First-principles data

NbW2Mo4(100) (space group #69), 6.3 Å film
functional: PBEsol
electronic density of states near the Fermi level (within about 0.2 eV): 1.047 states/eV per atom

TaNi2Al, (110) film, about 13 Å thick, with Co for the outermost Ni
functional: HSE06
electronic density of states near the Fermi level (within about 0.2 eV): 0.411 states/eV per atom

ScRh2Si2(100) (space group #139), 5.9 Å film
functional: MGGAC
calculated VBM–CBM gap: 0.00 eV

Ti2Rh3Cu (space group #164)
functional: HISS
electronic density of states near the Fermi level (within about 0.4 eV): 0.192 states/eV per atom

Zr4Ru7Ge6 (space group #229), neutral Zr-site vacancy, 34-atom cell, from the pure elements
functional: r2SCAN+D3(BJ)-ATM
remark: doubtful: it includes the strain energy of another functional's geometry
formation energy: 4.81 eV

RhNi(100) (space group #141), 7.2 Å film
functional: HSE06
calculated VBM–CBM gap: 0.00 eV

ZrAg5 (space group P4/mmm)
functional: LDA
electronic density of states near the Fermi level (within about 0.2 eV): 0.477 states/eV per atom

lanthanum orthovanadate (space group #88), O-site Cl, 12.5% Cl
functional: HSE06
unit-cell edge length a: 5.394 Å
length of lattice vector c: 12.43 Å
d_avg (doped site to nearest atom): 2.503 Å
change in average atomic volume: 12.04 %

Ca2SnO4 (space group Pbam), Mg substituting for Ca, 1 in 8
functional: r2SCAN
substitution energy: 1.35 eV

YInI6 (space group C2), sheet, 3 layers
functional: r2SCAN
ionisation energy: 6.72 eV

stannite Ag2CdGeSe4, Ag-site Ni, 1 in 10
functional: r2SCAN
unit-cell edge length a: 5.884 Å
length of lattice vector c: 12.03 Å
mean dopant-site bond length (CN = 4): 2.376 Å
change in average atomic volume: -1.562 %

Ga19Pb2N9P12 (space group P1), far pair
functional: r2SCAN
minimum distance between the two lead atoms: 6.489 Å

BaZn(110) (space group #221), 11.3 Å film
functional: vdW-DF3-opt1
electronic density of states near the Fermi level (within about 0.2 eV): 0.904 states/eV per atom

Ta5W4Al (space group P4/mmm)
functional: GAM
remark: doubtful: it includes the strain energy of another functional's geometry
enthalpy of formation: -0.09 eV atom⁻¹

Ac4SiGeI4 (space group #10)
functional: rev-vdW-DF2
enthalpy of formation: -1.40 eV atom⁻¹

ScZr9In2 (space group P4/mmm)
functional: r2SCAN
electronic density of states near the Fermi level (within about 0.4 eV): 1.042 states/eV per atom

Ag2GeSiS4(010) (space group #31), 12.8 Å film
functional: HSE06
CBM depth below vacuum: 3.39 eV

In4AlAs2Sb3 (space group #44)
functional: PBEsol
remark: without LO-TO splitting
highest phonon wavenumber at q = 0 (without LO–TO splitting): 312 cm-1

Na5CuO2Te (space group #123), Te-site As, 1 in 4
functional: PBEsol
remark: doubtful
largest on-site spin moment: 0.203 μ_B

Ba2PI (space group #166), neutral P-site vacancy, 28-atom cell, from the pure elements
functional: PBEsol
remark: doubtful
formation energy: 2.94 eV

Sr3Ca3As4P2 (space group P-62m)
functional: vdW-DF-cx
remark: doubtful: it includes the strain energy of another functional's geometry
E_mix (ref. Ca3As2P and Sr3As2P, both P-62m): 13.26 meV atom⁻¹

InAlSb2 (space group R3m), (11-20) surface, 4.5 Å film
functional: HSE06@PBE
CBM depth below vacuum: 3.50 eV

NbRhNi(100) (space group #38), 5.8 Å film
functional: LDA
remark: doubtful: it includes the strain energy of another functional's geometry
specific surface energy: 2.75 J/m²

Zr4CN2 (space group #74)
functional: PET-OMAD-S (machine-learned potential)
mean atomic volume: 13.9 Å³/atom